According to scalar-relativistic ωB97M-V, an isolated system of one neutral iron atom and one neutral ruthenium atom (lowest electronic state found, classical scattering by the repulsive part of the potential, by centre-of-mass energy) (remark: not checked against measurements) has a momentum-transport cross section for collisions at 100 eV of 3.60 Å², a momentum-transport cross section for collisions at 300 eV of 2.36 Å², a momentum-transport cross section for collisions at 1000 eV of 1.36 Å² and a momentum-transport cross section for collisions at 3000 eV of 0.730 Å².
At the rev-vdW-DF2 level, Pt in place of one Si atom 0.6 Å below the Si-terminated C54-TiSi2(111) surface (axes a < b < c) (remark: this method missed its lab check on pure metals; the clean surface is partly reconstructed; metastable, as a structure with a displaced host atom lies lower) shows an E_sub (Pt replacing Si, solid Pt and Si as references) of 0.21 eV and an E_segr from a like site at 4.4 Å depth to this site (negative if exothermic) of -0.11 eV.
According to r2SCAN+rVV10, Ge_B in free-standing monolayer h-BN (remark: the conduction band edge is a weakly bound state; such values missed their lab check) has a (+/0) CTL below the CBM of 4.94 eV and a (0/−) CTL below the CBM of 2.44 eV.
At the r2SCAN+rVV10 level, a surface Ru atom (bonded to 9 Ru, and to 2 C and Ru of the adsorbate; 0.1 Å above the adsorbate-free surface's top heavy atom) beside intact adsorbed (benzene)(1,3-cyclohexadiene)ruthenium on clean Ru(0001) (coverage 0.99 per nm²) (remark: partly dissociated, with a bond stretched by over 18%; at best metastable, as a reacted form is lower) shows a Ru-Ru bond length (min) of 2.64 angstrom, a longest Ru–Ru bond length of 2.75 angstrom, a min. Ru-C bond length (C in adsorbate) of 2.33 angstrom, a longest Ru–C(ads) bond length of 2.34 angstrom and a Ru–Ru_ads bond length of 2.88 angstrom.
According to ωB97M-V/SMD//B3LYP-D4 with 12 explicit outer waters, the aqueous equilibrium [GeCl2(OH)2(H2O)] + Cl⁻ + H⁺ ⇌ [GeCl3(OH)] + 2 H2O (remark: not checked against measurements, and ωB97M-V/SMD's mean absolute error on binding constants is 1.8 log units; a structure keeps a stray imaginary mode) has a log_10 K (25 °C) of -7.6 and a standard Gibbs energy of reaction (ΔrG°) at 25 °C of 43.3 kJ/mol.
At the r2SCAN+rVV10 level, single Ag atom on freestanding 1H-WSe2 monolayer with an Se divacancy formed by removing the top and bottom Se atoms of one column (where it lands) (remark: this method missed its lab check) shows a d⊥ from the sheet mid-plane of 2.26 angstrom.
At the r2SCAN ΔSCF on r2SCAN+rVV10 geometries level, a Si atom (in Cl4Si2; bonded to 3 Cl and Si) of the adsorbed product of the step O-H* + O-Si(SiCl3)Cl2* → (O)2Si(SiCl3)Cl* + HCl (earlier: Si2Cl6 binds at O-H and loses Cl as HCl; SiCl3 = trichlorosilyl) on OH-terminated amorphous SiO2 (4.1 OH nm⁻²) (coverage 0.69 per nm²) (remark: not checked against measurements; one small patch, and a learned potential made the glass; the surface is metastable, as it has a lower form; the product may have lower forms) shows a chemical shift ΔEb of the silicon 2p3/2 binding energy relative to silicon bonded to 3 chlorine atoms and to silicon in Si2Cl6 vapour of -0.76 eV, an initial-state contribution to the Si 2p3/2 core-level shift relative to Si bonded to 3 Cl and Si in gas-phase Si2Cl6 of -0.22 eV and a Si 2p3/2 BE shift due to final-state effects (ref. Si bound to 3 Cl and Si in Si2Cl6 vapour) of -0.54 eV.
At the r2SCAN level, a free-standing [110] nanowire (d = 1.34 nm) of NiSi2 (Fm-3m) (41 atoms per repeat, as Ni14Si27, 300 K, current along the wire) (remark: not checked against measurements) shows a ballistic conductance at -0.2 eV relative to the Fermi level of 7.74 G₀, a ballistic conductance at -0.1 eV relative to the Fermi level of 7.11 G₀, a ballistic conductance at +0.1 eV relative to the Fermi level of 9.56 G₀ and a ballistic conductance at +0.2 eV relative to the Fermi level of 9.96 G₀.
According to HSE06, three-coordinated Si defect (2 × N, 1 × O neighbors) near the interface of Si(001) with Si2N2O (3.4 Å into the amorphous Si2N2O from interface 2, total charge 0, reaction: Si-H + H2O → Si-OH + H2) (remark: one path at one site in one model; not checked against measurements) has an energy of the initial state with respect to a lone neutral passivated site and a free H2O molecule of 0.54 eV, a TS energy vs. isolated neutral passivated site + H2O(g) of 2.43 eV and a final-state energy EFS measured from the neutral passivated site and gas-phase H2O at infinite separation of 0.10 eV.
According to RPBE//r2SCAN+rVV10, the reaction HfCl4 → HfCl3* + Cl* on bare W(110) (1.13 nm² cell) (remark: not checked against measurements; other bonds change too) has a ΔEr for forming the adsorbed products from the non-interacting reactants of -0.66 eV.
At the HSE06 level, polar Pca2₁ HfO2 with cation-site fractions of 12.5% Sc and 12.5% Nb (stress-free, one quasi-random Hf24Sc4Nb4O64 cell) (remark: not checked against measurements) shows a lattice constant a of 5.234 angstrom, a lattice parameter b of 5.006 angstrom and a lattice constant c of 5.043 angstrom.
At the optB88-vdW//r2SCAN+rVV10 level, iodoethane adsorbed on amorphous HfO2 with 6.7 OH per nm² (1.19 nm² cell) (remark: not checked against measurements; one patch of a glass that a learned potential made) shows a molecular E_ads, negative for exothermic adsorption of -0.89 eV.
According to r2SCAN, magnesium impurity at the CSL Σ3 (111)[1-10] symmetric tilt boundary in face-centred cubic aluminum (most stable site, one solute atom per 0.83 nm²) has a solute-to-nearest-Al distance for the Mg solute of 2.85 angstrom, a QTAIM charge of the Mg solute of 1.55 e and a Voronoi volume of the Mg solute of 16.6 Å³.
According to PBEsol, RP-structured Ca3Ti2O7 ((001) film at -2% biaxial strain, space group Cmc21, the ideal Ruddlesden-Popper cell's axes a ≤ b, single domain at 0 K and fixed strain) (remark: the same calculation in r2SCAN+rVV10 missed its lab check; the cell is polar, so this may be a frozen ferroelectric's response) has a minimum eigenvalue of the total (electronic + ionic) dielectric tensor of 30.7, a second-largest eigenvalue of the total (electronic + ionic) dielectric tensor of 81.7 and a largest eigenvalue of the static dielectric tensor of 82.2.
According to r2SCAN-D4//ωB97X-D3(BJ), the gas-phase silylation IrCp(CO)2 + SiH4 → Ir(SiH3)(CO)2 + CpH (remark: not checked against measurements; a lower saddle may exist) has a TS enthalpy at 298 K relative to separated reactants (singlet pathway, step 2 of 2) of 101.6 kJ/mol.
According to r2SCAN, a Ga atom (neighbours O at 1.87, 2.01, 2.04 and 2.05 Å; H at 1.52 Å; nearest metal Ga at 3.10 Å; 1.52 Å from the defect) at an O vacancy holding two H (charge 0; as two H on metals; the missing O was bonded to 3 Ga; nearest metals Ga at 1.8 Å, Ga at 1.8 Å, Ga at 2.5 Å, Ga at 3.1 Å and Ga at 3.5 Å) in non-crystalline Ga2O3 (remark: such values missed their lab check; a learned potential made the glass) has a C_Q(⁷¹Ga) of -40.3 MHz and an EFG tensor asymmetry of 0.49.
At the r2SCAN+rVV10 level, wurtzite ZnO alloyed with Be at 25% of the cation sites ((0001) film at -3% biaxial strain, one quasi-random Zn36Be12O48 cell, single domain) (remark: this method missed its lab check; functionals disagree widely) shows a substrate-clamped piezoelectric constant d33,f in the out-of-plane direction of 1.53 pm/V.
At the r2SCAN+rVV10 level, anatase TiO2 co-doped with 1 Lu on Ti and 1 F on O sites per 8 formula units (lowest arrangement found, stress-free, space group Cmm2, the ideal anatase cell's axes a ≤ b) (remark: not checked against measurements; the cell is polar, so this may be a frozen ferroelectric's response; includes local shifts around the defects) shows an ionic polarisation using formal charges of 4.7 μC/cm².
According to CCSD(T)//ωB97X-D3(BJ), ion-pair production in the gas phase (e + BCl2Br → BCl2⁺ + Br⁻ + e) (remark: not checked against measurements) has a thermochemical threshold Eth(0 K) of 8.32 eV.
According to RPBE//rev-vdW-DF2, the Rh(CH3C(CH2)CH3)F5 adsorbate on the (Al,Rh)-terminated RhAl(110) slab (remark: the same calculation in rev-vdW-DF2 missed its lab check; some starts fell apart, so it may be short-lived) has a formation energy relative to Rh(s), CH4(g), HF(g) and H2(g) of 4.75 eV.
At the ωB97M-V//ωB97X-D3(BJ) level, the gas-phase dissociation SnMe2F2⁻ → SnMe2F + F⁻ (remark: not checked against measurements) shows a dissociation energy at 0 K of 2.45 eV.
At the LAK on r2SCAN geometries level, an O atom (bonded to 3 In and 1 Zn; 3.74 Å from the defect) at an O vacancy holding one H (charge +1; as H on metal; the missing O was bonded to 1 In and 3 Zn; nearest metals Zn at 1.9 Å, In at 1.9 Å, Zn at 2.1 Å, Zn at 2.6 Å and Zn at 3.3 Å) in amorphous In-Zn mixed oxide with a molar In-to-Zn ratio of 1:1 (remark: such values missed their lab check; a learned potential made the glass) shows a ¹⁷O quadrupolar coupling constant C_Q of -2.87 MHz.
At the PBEsol level, wurtzite GaN with La on 33.3% of the cation sites ((0001) film at -3% biaxial strain, one quasi-random Ga32La16N48 cell, single domain) (remark: not checked against measurements) shows an e31 piezoelectric coefficient of -1.01 C/m², an e15 piezoelectric coefficient of -0.78 C/m² and a piezoelectric modulus e31,f of a laterally clamped film of -0.95 C/m².
According to ωB97M-V//ωB97X-D3(BJ), the gas-phase electron-impact dissociative ionization Si3H8 + e⁻ → H⁺ + SiH(SiH3)2 + 2e⁻ (remark: not checked against measurements) has a thermochemical threshold Eth(0 K) of 17.14 eV.